Within LAK on r2SCAN geometries, an O atom (bonded to 1 Ga and 2 Zn at 1.80 to 1.93 Å) in amorphous In-Ga-Zn-O (In:Ga:Zn = 1:1:2) (undefected host, quenched structure no. 7) (remark: such values missed their lab check; a learned potential made the glass) is found to have a ¹⁷O NMR quadrupolar coupling parameter C_Q of -4.21 MHz.
Within HSE06 on r2SCAN geometries, an O atom (bonded to 1 In, 1 Ga and 1 Zn; to 1 In, 1 Ga and 2 Zn without the defect; 2.46 Å from the defect) at an O vacancy holding two H (charge 0; as two H on metals; the missing O was bonded to 2 In and 1 Zn; nearest metals Zn at 2.0 Å, In at 2.1 Å, Zn at 2.9 Å, In at 3.1 Å and Zn at 3.4 Å) in amorphous In-Ga-Zn-O (In:Ga:Zn = 2:1:2) (remark: such values missed their lab check; a learned potential made the glass; includes a lasting rearrangement of the glass) is found to have a ¹⁷O NMR quadrupolar coupling parameter C_Q of 5.90 MHz.
Within r²SCAN, an O atom (bonded to 2 In and 2 Zn; 3.52 Å from the defect) at an O vacancy holding one H (charge -1; as H on metal; the missing O was bonded to 2 In and 1 Zn; nearest metals In at 1.4 Å, In at 2.0 Å, Zn at 3.1 Å, Zn at 3.2 Å and In at 3.7 Å) in In-Zn-O in the amorphous phase (In:Zn at. ratio 2:1) (remark: such values missed their lab check; a learned potential made the glass; metals trap two of the electrons, and in HSE06 such forms are almost never as stable as charge +1; includes a lasting rearrangement of the glass; the sign means little, as η is near 1) is found to have a ¹⁷O NMR quadrupolar coupling parameter C_Q of -1.94 MHz and an EFG tensor asymmetry of 0.98.
An O atom (bonded to 4 Zn; 3.20 Å from the defect) at interstitial H (charge +1; as a hydroxyl; nearest metals Ga at 2.5 Å, Zn at 2.5 Å, Zn at 2.8 Å, Ga at 3.0 Å and Zn at 3.3 Å) in Ga-Zn-O in the amorphous phase (Ga:Zn at. ratio 1:2) was studied in HSE06 on r2SCAN geometries (remark: such values missed their lab check; a learned potential made the glass; includes a lasting rearrangement of the glass), where its ¹⁷O NMR quadrupolar coupling parameter C_Q equals -2.25 MHz.
An O atom (bonded to 2 In and 2 Zn; 2.85 Å from the defect) at interstitial H (charge +1; as a hydroxyl; nearest metals Zn at 2.4 Å, Zn at 2.4 Å, In at 2.6 Å, Ga at 2.7 Å and In at 2.9 Å) in amorphous In-Ga-Zn-O (In:Ga:Zn = 5:1:6) was studied in LAK on r2SCAN geometries (remark: such values missed their lab check; a learned potential made the glass), where its ¹⁷O NMR quadrupolar coupling parameter C_Q equals 2.11 MHz.
Within r2SCAN with semicore states, an O atom (bonded to 2 Ga and 1 Zn at 1.85 to 2.11 Å) in amorphous Ga-Zn oxide (Ga:Zn = 1:1) (defect-free, quenched sample 6) (remark: such values missed their lab check; a learned potential made the glass) is found to have a ¹⁷O NMR quadrupolar coupling parameter C_Q of 5.04 MHz.
An O atom (bonded to 1 In, 1 Ga and 2 Zn; 3.27 Å from the defect) at an O vacancy (charge 0; the missing O was bonded to 3 In; nearest metals In at 1.7 Å, In at 2.1 Å, In at 2.5 Å, In at 3.1 Å and In at 3.1 Å) in amorphous In-Ga-Zn-O (In:Ga:Zn = 4:1:1) was studied in LAK on r2SCAN geometries (remark: such values missed their lab check; a learned potential made the glass; it may ionize in a larger cell), where its ¹⁷O NMR quadrupolar coupling parameter C_Q equals 2.01 MHz.
An O atom (bonded to 3 In; 3.05 Å from the defect) at an O vacancy holding one H (charge -1; as H on metal; the missing O was bonded to 3 In and 1 Ga; nearest metals In at 1.8 Å, Ga at 1.9 Å, In at 2.4 Å, In at 2.8 Å and In at 3.4 Å) in amorphous In-Ga-Zn-O (In:Ga:Zn = 10:1:1) was studied in LAK on r2SCAN geometries (remark: such values missed their lab check; a learned potential made the glass; it may ionize in a larger cell; metals trap two of the electrons, and in HSE06 such forms are almost never as stable as charge +1), where its ¹⁷O NMR quadrupolar coupling parameter C_Q equals 4.06 MHz.